Compound; Symmetry; System; Method; Remark; Result
gaseous Hf(OMe)4(SMe2); -; -; PBE0-D3(BJ); -; "minimum Hf-O distance from the central atom to a ligand 1.919 angstrom; r_max(Hf–O), central atom to ligand 1.965 angstrom; Hf-S bond length (central atom to ligand) 2.875 angstrom; IAO partial charge of the central Hf atom 1.52 e; q_Bader(Hf), central atom 2.67 e"
interstitial O in amorphous In-Ga-Zn oxide (In:Ga:Zn = 1:1:2); -; at a site where it rests at charge 0 as a peroxide ion, with O bonded to Ga at 1.93 Å, In at 2.19 Å, and O bonded to In at 2.07 Å, Zn at 2.20 Å; DD-PBE0; "a learned potential made the glass; not checked against measurements, and a related check on crystals missed; a single hole may be bound too weakly; one site in one model"; "E_CBM - E(0/-1) 1.12 eV; E_CBM - E(-1/-2) 1.60 eV; E(0/-1) - E_VBM 2.38 eV; E(-1/-2) - E_VBM 1.90 eV"
methyl-terminated amorphous SiO₂ with residual OH (2.8 Si-CH₃ and 1.4 OH per nm²), a model of SiOCH; -; "reaction Si(nBu)(OH)3 → C4H11O3Si* + H* (by O-H scission, opening one of the surface's Si-O bonds; Si(nBu)(OH)3 = butyltrihydroxysilane), 1.45 nm² supercell"; HSE06-D3(BJ)//r2SCAN+rVV10; "not checked against measurements; one patch of a glass that a learned potential made; the slab may have a lower form"; reaction energy from the separated reactants to the adsorbed products -1.59 eV
initially bare Ir(111), after adsorbing 1.3 Cl per nm²; -; removal of one surface atom as Ir(g), 0.76 nm² cell; rev-vdW-DF2//r2SCAN+rVV10; "not checked against measurements; an upper bound"; ΔE_rem (minimum over sites found, any ligands supplied by the surface) 8.89 eV
an isolated pair of neutral Hf and W atoms; -; lowest electronic state found, head-on collision, by centre-of-mass energy; scalar-relativistic r2SCAN; "not checked against measurements; lacks spin-orbit coupling, which matters here"; "minimum approach distance at an energy of 1 eV 1.797 angstrom; minimum approach distance at an energy of 3 eV 1.728 angstrom; minimum approach distance at an energy of 10 eV 1.588 angstrom; minimum approach distance at an energy of 30 eV 1.409 angstrom; minimum approach distance at an energy of 100 eV 1.182 angstrom"
Mo growth on Mo(321) by thermal ALD, half-cycle A: MoO₂Cl₂, half-cycle B: CH₃OH; -; doses: 10 Pa for 2 s then 100 Pa for 10 s, with 5 s purges; a mean-field microkinetic model on RPBE//rev-vdW-DF2 (worse than guessing on published processes); "this model missed its lab check; every site acts as a step edge in the model; saturation is unsure, as dense layers rebuild the surface; no growth of Mo; that may be false, as this functional puts deposition too far uphill"; "net per-cycle Mo growth at 100 °C 0.00 atoms/nm²; net per-cycle Mo growth at 200 °C 0.00 atoms/nm²; net per-cycle Mo growth at 300 °C 0.00 atoms/nm²; net per-cycle Mo growth at 400 °C -0.023 atoms/nm²"
an isolated pair of neutral Cr and Zr atoms; -; lowest electronic state found, spin-unrestricted; scalar-relativistic r2SCAN; -; "N↑ − N↓ at 0.8 Å separation 0.00; N↑ − N↓ at 0.9 Å separation 0.00; N↑ − N↓ at 1 Å separation 0.00; N↑ − N↓ at 1.1 Å separation 0.00; N↑ − N↓ at 1.2 Å separation 0.00; N↑ − N↓ at 1.3 Å separation 0.00"
Al (aluminium); Fm-3m; vacancy-mediated jump of one Ta solute atom into an adjacent vacant Al site, jump vector (0, 0.5, 0.5) in fractional coordinates, jump length 2.83 Å; LAK + a wind-force scattering model; the same calculation in r2SCAN missed its lab check; wind effective valence times resistivity, K, with the current parallel to the atomic jump (negative sign for a wind force along the electron flow) -1111 μΩ·cm
Si₀.₅Ge₀.₅(100)-(2×1), with one H on each dimer atom; -; etch step (*Ge)(*GeH)(*Si)SiH + Cl2(g) → (*Ge)(*Si)SiHCl + *GeHCl (Cl2 breaking the Si-Ge dimer bond), site with one Si atom initially bonded to one H (1.49 Å), one Si (2.36 Å) and two Ge (2.40, 2.45 Å), 1.22 nm² surface cell; HSE06-D3(BJ)//r2SCAN+rVV10; "not checked against measurements; one random arrangement of the alloy"; "reactant adsorption energy before reaction (negative means binding) -0.24 eV; reaction energy relative to the separated reactants -3.27 eV"
amorphous In-Ga-Zn-O (In:Ga:Zn = 3:2:1); -; Ga atom (bonded to 4 O at 1.81 to 1.94 Å), pristine, quenched model 1; r2SCAN with semicore states; "such values missed their lab check; a learned potential made the glass"; ⁷¹Ga QCC (C_Q) -23.7 MHz
polar orthorhombic HfO₂ (space group 29) with cation-site Er at 6.25% and compensating O vacancies on 1.56% of the O sublattice; -; (111)-oriented film, ε = 0% (biaxial), one Hf₃₀Er₂O₆₃ special quasirandom structure, monodomain, x1 along the long cell axis, x3 along P referenced to fluorite; r2SCAN; not checked against measurements; "second-order elastic constant C11 369 GPa; second-order elastic constant C22 398 GPa; second-order elastic constant C33 397 GPa; second-order elastic constant C23 130 GPa; second-order elastic constant C13 111 GPa; second-order elastic constant C12 144 GPa"
amorphous In-Zn oxide (In:Zn = 1:1); -; "H atom (neighbours In at 1.80 Å (which has 4 O); nearest O at 2.47 and 2.69 Å) at interstitial H (charge -1; as H on metal; nearest metals In at 1.8 Å, Zn at 2.3 Å, Zn at 2.7 Å, Zn at 2.9 Å and Zn at 3.0 Å)"; LAK on r2SCAN geometries; "such values missed their lab check, which had only other elements; a learned potential made the glass; usually not the lowest form at this charge; includes a lasting rearrangement of the glass"; "²H QCC (C_Q) 0.052 MHz; electric-field-gradient (EFG) asymmetry η 0.01"
Pca2₁ ZrO₂ with 9.38% Ti on the cation sites; -; cell relaxed to zero stress, single Zr₂₉Ti₃O₆₄ SQS, all units switched together through Pbcm, oxygen penetrating the cation planes; HSE06 on r2SCAN+rVV10 geometries; not checked against measurements; energy barrier for polarization reversal 150.0 meV per formula unit
reaction Sc(cyclo[CCHCHCHCH])Cp2* → ScCp2* + cyclo[CCHCHCHCH]* on Al/Sc-terminated Al3Sc(111); -; -; harmonic transition-state theory on optB88-vdW//rev-vdW-DF2; "the same calculation in rev-vdW-DF2 missed its lab check on barriers; the surface itself rearranges"; "base-10 logarithm of the forward reaction rate constant in s⁻¹ at 200 °C 4.5; base-10 logarithm of the forward reaction rate constant in s⁻¹ at 300 °C 5.8; base-10 logarithm of the forward reaction rate constant in s⁻¹ at 400 °C 6.8; log10 kb (s⁻¹ per site, unit coverages) at 300 °C 8.0"
product complex of the gas-phase silylation WH2Cp2 + SiH4 → WH2(SiH3)Cp + CpH; -; spin singlet; ωB97X-D3(BJ); -; "r_W–C (bond cleaved in the reaction) 2.24 angstrom; Mayer bond order of the reaction's scissile W–C bond 2.55; r_H–Si (bond cleaved in the reaction) 3.14 angstrom; Mayer bond order of the reaction's scissile H–Si bond 0.00; W–Si separation for the bond created by the reaction 2.49 angstrom; tungsten-silicon bond order from Mayer analysis for the bond that the reaction forms 0.87"
amorphous In-Ga-Zn-O (In:Ga:Zn = 1:4:1); -; "O atom (bonded to 3 Ga; 3.25 Å from the defect) at an O vacancy holding one H (charge -1; as H on metal; the missing O was bonded to 1 In and 2 Ga; nearest metals Ga at 1.5 Å, In at 1.6 Å, Ga at 2.3 Å, Ga at 3.3 Å and Zn at 3.6 Å)"; r2SCAN; "such values missed their lab check; a learned potential made the glass; metals trap two of the electrons, and in HSE06 such forms are almost never as stable as charge +1"; "C_Q(¹⁷O) 4.26 MHz; electric-field-gradient (EFG) asymmetry η 0.61"
clean TiN(100) surface; -; "reaction [C5H7O2]* + TiCl4 → Cl* + [C5H7O2]TiCl3* at a full inhibitor layer of acetylacetone (enol) (bound by Hacac → C5H7O2* + ½ H2; 3.4 per nm²), at a gas pressure of 10 Pa, in a 1.78 nm² simulation cell"; transition-state theory on r2SCAN+rVV10; "not checked against measurements; from a constrained structure, not a true saddle; in the adsorbed product the ligand only bridges to the surface; other bonds change too; the adsorbed precursor is ionized, so this holds only at about one per cell; the product can fall back, so it assumes a further step that takes 1 s; the top may be a constrained point on the way into the layer; with estimated vibrations"; "base-10 logarithm of the per-site net rate in s⁻¹ at 150 °C, assuming no competing reactions -8.9; base-10 logarithm of the per-site net rate in s⁻¹ at 250 °C, assuming no competing reactions -7.4; base-10 logarithm of the per-site net rate in s⁻¹ at 350 °C, assuming no competing reactions -7.8"
wz-ZnO with In and compensating vacancies on 12.5% and 6.25% of the cation lattice sites, respectively; -; zero stress, one Zn₃₉In₆O₄₈ special quasirandom structure (SQS), single-domain; HSE06; not checked against measurements; "second-order elastic constant C11 175 GPa; second-order elastic constant C12 100 GPa; second-order elastic constant C13 83 GPa; second-order elastic constant C33 157 GPa; second-order elastic constant C44 39 GPa"
B-diniobium pentoxide; -; interstitial lithium atom, each chemical potential set to the energy per atom of the pure element; r2SCAN with HSE06 band edges; "a lower state may be missing; not checked against measurements"; "defect formation enthalpy with the Fermi energy at midgap -3.63 eV; stable charge state q at midgap EF 1 e"
K-substituted m-phase ZrO₂ (P21/c) with a K cation fraction of 6.25% and a compensating O-vacancy fraction of 4.69%; -; 0 GPa, Zr₃₀K₂O₆₁ quasirandom supercell, single configuration; r2SCAN+rVV10; not checked against measurements; "shortest axis of the pseudocubic unit cell 5.116 angstrom; intermediate axis length of the pseudocubic unit cell 5.250 angstrom; long-axis lattice parameter of the pseudocubic cell 5.326 angstrom"
a-InGaZnO₄; -; "O atom (bonded to 1 In and 2 Ga; 3.43 Å from the defect) at interstitial H (charge +1; as a hydroxyl; nearest metals Ga at 2.5 Å, Zn at 2.5 Å, Zn at 2.7 Å, Ga at 2.8 Å and Ga at 3.0 Å)"; r2SCAN; "not checked against measurements; a learned potential made the glass; includes a lasting rearrangement of the glass; without the cell's charged background, about 0.2 eV higher per unit of positive charge; with the core hole its sign may differ"; "initial-state O 1s binding energy relative to the average for oxygen in the defect-free film -0.38 eV; initial-state O 1s core-level shift (CLS) from the same atom's binding energy in the pristine structure -0.09 eV"
gas-phase dissociative electron attachment e⁻ + Ta(tBu)F4 → Ta(tBu)F3⁻ + F; -; -; ωB97M-V//ωB97X-D3(BJ); not checked against measurements; thermodynamic threshold energy at 0 K 4.91 eV
Ru(0001), with a quarter layer of O in hcp hollows (2×2); -; "C atom (in CF; bonded to F, and to 3 Ru of the surface) of reacted CF2 (split into CF (on Ru) and F (on Ru)), coverage 0.99 per nm²"; RPBE ΔSCF on r2SCAN+rVV10 geometries; "not checked against measurements; other products may be lower"; shift in C 1s core ionisation energy (binding energy plus adsorbate-free surface work function) relative to carbon attached to 2 F in CF₂ gas -7.84 eV
gas-phase reaction MgEt2 + H2O → MgEt(OH) + C2H6; -; -; ωB97M-V//PBE0-D3(BJ); "not checked against measurements; the reactants first form a complex; the barrier from the reactants' complex may be much higher"; "ΔH‡ (298 K), one step, relative to separated reactants -36.0 kJ mol⁻¹; GTS − ΣG(separated reactants) at 298 K and 1 bar, one step 6 kJ mol⁻¹; GTS − ΣG(separated reactants) at 500 K and 1 bar, one step 36 kJ mol⁻¹; GTS − ΣG(separated reactants) at 700 K and 1 bar, one step 66 kJ mol⁻¹"